{"formula": "bare Mo(110) versus α-cristobalite SiO2(101) with 4.9 single silanols per nm²", "case": "initial uptake of MoCl5 after the inhibitor aniline (100 Pa; a layer with a one-molecule gap in each cell wherever it stays), precursor partial pressure 10 Pa", "xc": "transition-state theory on r2SCAN+rVV10 (no better than guessing on published processes)", "remark": "this method missed its lab check on sticking probabilities; first steps on ideal surfaces, not a film's selectivity; this approach missed its lab check on selectivity; uptake on Mo(110) may be too high; uptake on hydroxylated cristobalite may be too high", "log10 of the uptake rate on Mo(110) over that on hydroxylated cristobalite (250 °C)": 0.0, "log10 of the uptake rate on Mo(110) over that on hydroxylated cristobalite (400 °C)": 0.0, "log10 of the uptake rate on Mo(110) over that on hydroxylated cristobalite (550 °C)": 0.2}